DFT results

compound; system; theory; remark; mean length of the stretching bonds [Å]
α-cristobalite SiO2(101) surface with 4.9 single silanol groups per nm²; "band of the antisymmetric N-C stretch of CH3 bonded to N (mixed with the rock of CH3 bonded to N; the higher in wavenumber of 2 such; one mode per cell) at the reacting site after the step O-HfCl3* + Me2NNH2 → O-HfCl2(NHNMe2)* + HCl (earlier: HfCl4 binds at O-H and loses Cl as HCl), cell area 1.6 nm²"; rev-vdW-DF2; the product may have lower forms; 1.475